According to GGA-PBEsol, a tantalum-on-zirconium substitution in ZrSn$_2$S$_6$ (P$\bar{3}$m1, No. 164) (on 1 of 4 sublattice sites) (remark: doubtful) has a net spin magnetization integrated over the cell of 0.333 Bohr magnetons and a maximum spin magnetic moment on a single atom of 0.100 Bohr magnetons. At the PBE+D3 level, a neutral I vacancy in Ba2OI2 (Ibam) (30-atom cell) shows a net spin magnetization integrated over the cell of 0.988 Bohr magnetons and a maximum spin magnetic moment on a single atom of 0.252 Bohr magnetons. At the r²SCAN level, a neutral vacancy on the hafnium sublattice in ordered Hf$_{0.25}$Ti$_{0.75}$O$_2$ (P$\bar{4}$m2, No. 115) (cell size N$_{atoms}$ = 48) shows a net spin magnetization integrated over the cell of 4 Bohr magnetons and a maximum spin magnetic moment on a single atom of 0.711 Bohr magnetons. According to GGA-PBE, Nb substituting for Ti in TiCoPt2Al2 (Amm2) (1 in 6) (remark: doubtful) has a net spin magnetization integrated over the cell of 2.251 Bohr magnetons. At the vdW-DF2 level, N substituting for O (6-fold site) in Ba3SrNb2O9 (P-3m1) (1 in 18) shows a net spin magnetization integrated over the cell of 1 Bohr magnetons and a maximum spin magnetic moment on a single atom of 0.672 Bohr magnetons. At the HSE level, a chlorine-on-selenium substitution (site 5 of 6) in Ga$_2$Al$_2$Se$_3$S (P3m1, No. 156) (on 1 of 18 sublattice sites) (remark: doubtful) shows a net spin magnetization integrated over the cell of 0.500 Bohr magnetons and a maximum spin magnetic moment on a single atom of 0.023 Bohr magnetons. At the GGA-PBEsol level, a neutral vacancy on the vanadium sublattice in Na$_3$VO$_4$ (I$\bar{4}$2m, No. 121) (cell size N$_{atoms}$ = 32) shows a net spin magnetization integrated over the cell of 1 Bohr magnetons and a maximum spin magnetic moment on a single atom of 0.177 Bohr magnetons. According to GGA-PBEsol, a neutral vacancy on the titanium sublattice in orthorhombic perovskite BaTiO$_3$ (cell size N$_{atoms}$ = 30) has a net spin magnetization integrated over the cell of 4.001 Bohr magnetons and a maximum spin magnetic moment on a single atom of 0.382 Bohr magnetons. At the GGA-PBE level, a neutral vacancy on the indium sublattice (site 1 of 3) in ordered In$_{0.5}$Al$_{0.5}$Sb (P3m1, No. 156) (cell size N$_{atoms}$ = 36) (remark: doubtful: the moment doesn't fit the electron count, so bands are partly filled on this k-mesh) shows a net spin magnetization integrated over the cell of 0.548 Bohr magnetons and a maximum spin magnetic moment on a single atom of 0.089 Bohr magnetons. According to DFT-LDA, Si substituting for N (next to 1 Ga, 2 Mg and 1 Sn) in MgScGaSnN4 (Pm) (under +3.6% of biaxial strain in the (100) plane (on the ordered crystal's own axes), 1 in 16) has a net spin magnetization integrated over the cell of 0.996 Bohr magnetons and a maximum spin magnetic moment on a single atom of 0.668 Bohr magnetons. According to DFT-LDA, an indium-on-tin substitution in ZrSnS$_3$Se (P3m1, No. 156) (on 1 of 4 sublattice sites) (remark: doubtful) has a net spin magnetization integrated over the cell of 0.246 Bohr magnetons and a maximum spin magnetic moment on a single atom of 0.041 Bohr magnetons. At the GGA-PBE level, a magnesium-on-lithium substitution in LiSnCl$_3$ (R3c, No. 161) (on 1 of 6 sublattice sites) shows a net spin magnetization integrated over the cell of 1 Bohr magnetons. According to GGA-PBE, a germanium-on-phosphorus substitution (site 1 of 3) in In$_2$Ga$_2$P$_3$As (R3m, No. 160) (8.33% Ge substitution) (remark: doubtful) has a net spin magnetization integrated over the cell of 0.235 Bohr magnetons and a maximum spin magnetic moment on a single atom of 0.017 Bohr magnetons. According to GGA-PBEsol, a neutral vacancy on the scandium sublattice in ordered Sc$_{0.5}$In$_{0.5}$N (P4/mmm, No. 123) (cell size N$_{atoms}$ = 32) (remark: doubtful: the moment doesn't fit the electron count, so bands are partly filled on this k-mesh) has a net spin magnetization integrated over the cell of 1.797 Bohr magnetons and a maximum spin magnetic moment on a single atom of 0.146 Bohr magnetons. At the GGA-PBEsol level, Sb substituting for Sn (8-fold site) in Co3Sn2S2 (R-3m) (12.5% Sb) shows a net spin magnetization integrated over the cell of 4.989 Bohr magnetons and a maximum spin magnetic moment on a single atom of 0.429 Bohr magnetons. According to revPBE+D3(BJ), a mercury-on-gallium substitution in AlCu$_2$GaO$_4$ (P$\bar{3}$m1, No. 164) (on 1 of 4 sublattice sites) has a net spin magnetization integrated over the cell of 0.957 Bohr magnetons and a maximum spin magnetic moment on a single atom of 0.111 Bohr magnetons. At the RPBE level, a neutral In vacancy in InAlP2 (P-4m2) (32-atom cell) (remark: doubtful: the moment doesn't fit the electron count, so bands are partly filled on this k-mesh) shows a net spin magnetization integrated over the cell of 0.776 Bohr magnetons and a maximum spin magnetic moment on a single atom of 0.129 Bohr magnetons. According to r2SCAN+rVV10, an arsenic-on-sulfur substitution (3-fold site) in PbZnS$_2$ (R3m, No. 160) (on 1 of 14 sublattice sites) has a net spin magnetization integrated over the cell of 0.925 Bohr magnetons and a maximum spin magnetic moment on a single atom of 0.292 Bohr magnetons. According to r2SCAN+D3(BJ), a neutral indium antisite on the phosphorus site in InAl$_2$As$_2$P (P3m1, No. 156) (cell size N$_{atoms}$ = 54) (remark: doubtful) has a net spin magnetization integrated over the cell of 0.500 Bohr magnetons and a maximum spin magnetic moment on a single atom of 0.035 Bohr magnetons. At the GGA-PBE level, a neutral Mg vacancy in Na6MgO4 (P63mc) (44-atom cell) shows a net spin magnetization integrated over the cell of 2 Bohr magnetons and a maximum spin magnetic moment on a single atom of 0.504 Bohr magnetons. According to r2SCAN+rVV10, a neutral sulfur antisite on the nickel site in NiPS$_3$ (C2/m, No. 12) (cell size N$_{atoms}$ = 30) has a net spin magnetization integrated over the cell of 2 Bohr magnetons and a maximum spin magnetic moment on a single atom of 1.417 Bohr magnetons. At the r²SCAN level, an iron-on-germanium substitution in rutile GeO$_2$ (25% Fe substitution) shows a net spin magnetization integrated over the cell of 2 Bohr magnetons and a maximum spin magnetic moment on a single atom of 1.718 Bohr magnetons. At the r²SCAN level, a neutral vacancy on the magnesium sublattice in antifluorite Mg$_2$Ge (Fm$\bar{3}$m, No. 225) (cell size N$_{atoms}$ = 24) (remark: doubtful) shows a net spin magnetization integrated over the cell of 0.290 Bohr magnetons and a maximum spin magnetic moment on a single atom of 0.025 Bohr magnetons. At the PBE+D3(BJ) level, an iodine-on-sulfur substitution (site 1 of 2) in In$_3$GaSe$_2$S$_2$ (P3m1, No. 156) (12.5% I substitution) (remark: doubtful: the moment doesn't fit the electron count, so bands are partly filled on this k-mesh) shows a net spin magnetization integrated over the cell of 0.676 Bohr magnetons and a maximum spin magnetic moment on a single atom of 0.054 Bohr magnetons. At the PW91 level, a neutral C interstitial in GeSi4C5 (I-4m2) (50-atom cell) (remark: doubtful: the moment doesn't fit the electron count, so bands are partly filled on this k-mesh) shows a net spin magnetization integrated over the cell of 1.852 Bohr magnetons and a maximum spin magnetic moment on a single atom of 0.323 Bohr magnetons. At the HSE level, Cu substituting for Zn in ZnN2H4Se (P21) (1 in 4) (remark: doubtful) shows a net spin magnetization integrated over the cell of 0.012 Bohr magnetons and a maximum spin magnetic moment on a single atom of 0.005 Bohr magnetons. According to WC, the Pb$_{\mathrm{Ga}}$ defect in ordered In$_{0.25}$Ga$_{0.25}$Al$_{0.5}$N (P$\bar{4}$2m, no. 111) (1 in 4) has a net spin magnetization integrated over the cell of 0.926 Bohr magnetons and a maximum spin magnetic moment on a single atom of 0.130 Bohr magnetons. According to DFT-LDA, an iron-on-cobalt substitution in delafossite PdCoO$_2$ (25% Fe substitution) (remark: doubtful) has a net spin magnetization integrated over the cell of 0.739 Bohr magnetons. At the GGA-PBEsol level, a neutral Ge vacancy (site 1 of 2) in GeSi2N4 (Pm) (28-atom cell) shows a net spin magnetization integrated over the cell of 4 Bohr magnetons and a maximum spin magnetic moment on a single atom of 0.681 Bohr magnetons. According to r2SCAN+rVV10, a neutral vacancy on the niobium sublattice in NaLiTaNbO$_6$ (R3, No. 146) (cell size N$_{atoms}$ = 40) has a net spin magnetization integrated over the cell of 5 Bohr magnetons and a maximum spin magnetic moment on a single atom of 0.639 Bohr magnetons. At the PBE+D3(BJ) level, a lead-on-gallium substitution in ordered In$_{0.5}$Ga$_{0.5}$Se (R3m, No. 160) (14.3% Pb substitution) (remark: doubtful: the moment doesn't fit the electron count, so bands are partly filled on this k-mesh) shows a net spin magnetization integrated over the cell of 0.549 Bohr magnetons and a maximum spin magnetic moment on a single atom of 0.063 Bohr magnetons. According to DFT-LDA, Hg substituting for In in MgInAlO4 (Imma) (1 in 4) has a net spin magnetization integrated over the cell of 1 Bohr magnetons and a maximum spin magnetic moment on a single atom of 0.165 Bohr magnetons.